Computed values

| Compound | System | Functional | Remark | Result |
|---|---|---|---|---|
| diffusion of the Cu self-interstitial along the coincidence interface of Al-terminated θ-CuAl2(001) with O-terminated α-quartz SiO2(0001) | matched at 3:5 surface cells, rotated by 15°, SiO2 strained by 3.5% and -0.4% | PBEsol | the same calculation in r2SCAN missed its lab check; an idealized interface | segregation energy referenced to the identical defect in bulk CuAl2 (negative values favor segregation) -0.95 eV |
| gaseous Ru(CO)4(SMe2) | - | PBE0-D3(BJ) | - | d_min(Ru-C), central atom to ligand 1.885 Å; upper end of the range of central Ru to ligand C distances 1.933 Å; Ru-S bond distance, center to ligand 2.419 Å; q(Ru) of the central atom, IAO 0.45 e; Bader partial charge on the Ru centre 0.67 e |
| an extra Ru atom in amorphous TiB2 | relaxed from the largest voids, mean over sites | r2SCAN | not checked against measurements; a learned potential made the glass; the glass settled further at some sites | E_sol (ref. bulk Ru) -1.06 eV |
| substitutional B on the Ta site 3.7 Å below the N-terminated ε-TaN(10-11) surface | B shifts off the site during geometry optimization | RPBE on rescaled rev-vdW-DF2 geometries | the same calculation in rev-vdW-DF2 missed its lab check on pure metals | substitution energy E_sub with BH3 gas minus 3/2 H2 as the B reservoir and solid Ta as the Ta reservoir 3.35 eV |
| m-zirconium dioxide | substitutional nitrogen on the oxygen site (NO), lowest-energy structure taken separately for each charge | HSE06 | not checked against measurements | (+4/+2) transition level above the valence band 1.51 eV; dε(+4/+2)/dP, referenced to the VBM -17 meV/GPa; pressure coefficient of EC − ε(+4/+2) 13 meV/GPa |
| gas-phase ion-pair formation e⁻ + ZrCp(OH)2 → ZrCp(OH)⁺ + OH⁻ + e⁻ | - | B2GP-PLYP-D3(BJ)//ωB97X-D3(BJ) | not checked against measurements | 0 K thermochemical limit for the reaction 9.52 eV |
| gas-phase oxygen transfer Ir(MeCp) + N2O → IrO(MeCp) + N2 | - | PW6B95-D3(BJ)//ωB97X-D3(BJ) | the same calculation in ωB97M-V missed its lab check on transition metals' reaction enthalpies; strong spin-orbit coupling is left out | enthalpy of reaction at 298 K -469.5 kJ mol⁻¹ |
| reaction of the OH⁻ anion with SiH(OH)2–GeH3 (model compound for SiGe) that cleaves the Si–Ge linkage in water | associative attack at 1 molar etchant, with 3 more water molecules included explicitly | ωB97M-V/SMD//B3LYP-D4 | this method missed its lab check | ΔGRC relative to isolated reactants (T = 25 °C) -9.7 kJ mol⁻¹; Gibbs free energy of the first transition state (Si-O bond formation) relative to the separated reactants at 25 °C 35.5 kJ mol⁻¹; ΔG(INT1, adduct) at 25 °C relative to separated reactants 1.9 kJ mol⁻¹; free energy of intermediate 2, with the bond cleaved and a new group on the centre, relative to the isolated reactants at 25 °C -50.5 kJ mol⁻¹; Gibbs energy ΔG of transition state 3 (hydrogen transfer step) with respect to infinitely separated reactants at 25 °C -23.9 kJ mol⁻¹; Gibbs free energy of the product complex relative to the separated reactants at 25 °C -112.8 kJ mol⁻¹ |
| hydrolysis of the In–P bond in the InP cluster model InCl2(H2O)-PH2 by H2O in aqueous solution | extra explicit H2O: 3, medium: pure water, reaction: hydrolysis | PBE0-D3(BJ)/SMD//B3LYP-D4 | this method missed its lab check; includes the metal's uptake of water; the metal may hold too few waters | ΔGRC relative to isolated reactants (T = 25 °C) -0.7 kJ mol⁻¹; G(TS1) − G(separated reactants) for H transfer at 25 °C 66.2 kJ mol⁻¹; Gibbs energy of the reaction intermediate referenced to the infinitely separated reactants (bond still intact, nothing newly coordinated to the metal except water, 25 °C) 38.0 kJ mol⁻¹; Gibbs free energy of TS2 (In–P bond cleavage) relative to the separated reactants at 25 °C 52.4 kJ mol⁻¹; Gibbs free energy of the product complex relative to the separated reactants at 25 °C 44.5 kJ mol⁻¹ |
| an O vacancy near the interface of amorphous Al2O3 on amorphous InGaZnO4 | 1.6 Å into the amorphous InGaZnO4 from interface 2, total charge 0, reaction: the O vacancy + H2 → 2 H on its cations | r²SCAN+rVV10 | one path at one site in one model; not checked against measurements | activation barrier in the forward direction 1.19 eV; reverse activation energy 0.94 eV; reaction energy, ΔE 0.25 eV |
| gas-phase reaction RhF3 + NH3 → RhF2(NH2) + HF | - | ωB97M-V//PBE0-D3(BJ) | not checked against measurements; unsure, as CCSD(T) disagrees; a ground state's spin is unsure | reaction enthalpy at 298 K -57.7 kJ mol⁻¹; reaction Gibbs energy, ΔrG, at T = 298 K and p = 1 bar -56 kJ mol⁻¹; reaction Gibbs energy, ΔrG, at T = 500 K and p = 1 bar -56 kJ mol⁻¹; reaction Gibbs energy, ΔrG, at T = 700 K and p = 1 bar -56 kJ mol⁻¹ |
| otherwise hydrogen-covered silicon (110) face | band of the Si-H stretch of SiH bonded to three Si (one mode per cell) at the reacting site before the step SiH2Cl2(g) → SiHCl2* + H* (at two bonded surface atoms (bare Ge and bare Ge)), cell area 1.3 nm² | r²SCAN+rVV10 | - | band position (harmonic approximation) 2143 cm⁻¹; anharmonic vibrational frequency in the Morse approximation 2063 cm⁻¹; harmonic frequency of the deuterated isotopologue (D replacing H) 1541 cm⁻¹ |
| one Cr atom on free-standing graphene with a single C vacancy | - | HSE06+rVV10 on r²SCAN+rVV10 geometries | not checked against measurements; leaving the opening costs more | barrier to cross the sheet from its landing position 3.40 eV |
| α-cristobalite SiO2(101) with 4.9 single silanols per nm² | band of the Mo-Cl stretch of Cl bonded to Mo (mixed with the skeletal bend at Mo bonded to three Cl and two O; one mode per cell) at the reacting site after the step O-MoCl4* + H2O → O-MoCl3(OH)* + HCl (earlier: MoCl5 binds at O-H and loses Cl as HCl), 1.6 nm² cell | r²SCAN+rVV10 | not checked against measurements; the product may have lower forms; less sure, as it couples to atoms that were held | IR intensity per cell from the dynamic dipole normal to the surface 44 km/mol |
| tetragonal (P4mm) PbTiO3(001) sandwiched between short-circuited Pt(001) electrodes | 16 cation planes thick, ending in TiO2 below and PbO above, fcc Pt strained to fit the film, abrupt single-domain model, polarized away from the top interface | r²SCAN+rVV10 | not checked against measurements; a band edge is near the Fermi level in r2SCAN+rVV10, so carriers may spill into the film | out-of-plane polarization at the film center normalized to the bulk value 80 % |
| AlN(10-10) with 1 ML NH2 atop surface Al and 1 ML H atop surface N (one per site) | band of the symmetric N-H stretch of weakly hydrogen-bonded NH2 bonded to Al (4 modes per cell) at the reacting site before the step N-H* + Hf(NMe2)4 → N-Hf(NMe2)3* + HNMe2, cell area 0.9 nm² | rev-vdW-DF2 | - | d_avg of the bonds involved in the stretching mode 1.025 Å |
| non-crystalline In–Ga–Zn oxide with [In]:[Ga]:[Zn] = 2:1:1 | O atom (bonded to 3 In and 1 Zn at 1.96 to 2.30 Å), defect-free, melt-quenched sample 4 | LAK on r²SCAN geometries | such values missed their lab check; a learned potential made the glass | ¹⁷O quadrupolar coupling constant C_Q -2.08 MHz |
| gas-phase dissociation benzotriazole → C6H4N3 (SMILES c1ccc2c(c1)[N]N=N2) + H | - | r²SCAN-D4//ωB97X-D3(BJ) | not checked against measurements | bond dissociation energy (BDE) at 0 K 4.33 eV |
| the reaction MoH2Cp2* → MoH2(Cp)* + (Cp)* on Mo(110) precovered with 6.8 O per nm² | 1.75 nm² cell | rev-vdW-DF2 | this method missed its lab check on clean surfaces' barriers; the clean surface was searched harder than the layer; the clean surface's value is doubtful | transition-state energy relative to that on the clean surface, both referenced to the gas phase 1.32 eV |
| an adlayer of atomic O on Si-terminated C54-TiSi2(111) | 1.36 nm² cell | rev-vdW-DF2 | - | work function at a coverage of 0.7 per nm² 4.75 eV; adsorbate Bader charge, averaged over the adlayer, at 0.7 adsorbates/nm² -1.41 e |
| amorphous HfO2 with 6.7×10¹⁴ OH/cm² | tetrakis(tert-butoxo)hafnium adsorbed on a full inhibitor layer of butanethiol (bound by BuSH + OH* → C4H9S* + H2O; 3.3 per nm²), 1.19 nm² supercell, gas pressure 10 Pa | transition-state theory on ωB97M-V//r²SCAN+rVV10 | not checked against measurements; crowded by its periodic images; one patch of a glass that a learned potential made; with estimated vibrations | common logarithm of the fraction of sites occupied by the intact molecule at equilibrium at 250 °C, disregarding reactions -5.7 |
| ZnO (wurtzite, [V_O] = 4.17% of O sites, uncompensated) | Zn48O46 cell at zero stress, uniform ferroelectric switching through the h-BN-like structure | r²SCAN+rVV10 | - | VTS per cation 22.13 Å3; lattice parameter ratio c/a of the transition-state structure 1.319; computed band-gap energy (at the transition state) 1.58 eV |
| initially bare Si0.5Ge0.5(100), with buckled dimers (p(2×2)), after adsorbing 0.8 HCl per nm² | 1.23 nm² cell | r²SCAN+rVV10 | from a provisional projection; one random arrangement of the alloy | mean Cl-Si ICOHP for added Cl bonded to 1 Si -6.98 eV; mean ICOBI per Cl–Si bond, added Cl with 1 Si neighbors 0.88 |
| SiF3CH3* dissociation into CH3* and SiF3* on Ru(0001) | - | r²SCAN+rVV10//rev-vdW-DF2 | not checked against measurements | reaction energy at infinite separation of the adsorbed species -1.03 eV |